Computed values

anatase TiO2 with 2 In for Ti and 2 interstitial Li in 8 formula units (lowest arrangement found, stress-free, space group P1) was studied in r2SCAN+rVV10 (remark: not checked against measurements), where its share of O in the valence band edge equals 0.95, its share of Ti in the conduction band edge equals 0.92 and its share of O in the conduction band edge equals 0.08.

perovskite SrTiO3 with 1 W for Ti and 1 Sr vacancy in 8 formula units (lowest arrangement found, stress-free, space group R3) was studied in r2SCAN+rVV10 (remark: not checked against measurements), where its share of O in the valence band edge equals 0.98, its share of Ti in the conduction band edge equals 0.59, its share of W in the conduction band edge equals 0.28 and its share of O in the conduction band edge equals 0.11.

TiO₂ (rutile) ((100) film strained 25% of the way to the lattice of WO2, space group Pnnm) was studied in r2SCAN+rVV10 (remark: not checked against measurements), where its share of O in the valence band edge equals 0.95, its share of Ti in the valence band edge equals 0.05 and its share of Ti in the conduction band edge equals 0.96.

anatase-phase TiO₂ in which 1 Y and 1 Ta replace Ti atoms in a cell of 16 formula units (lowest-energy configuration found, zero stress, space group P1) was studied in r2SCAN+rVV10 (remark: not checked against measurements), where its share of O in the valence band edge equals 0.96 and its share of Ti in the conduction band edge equals 0.95.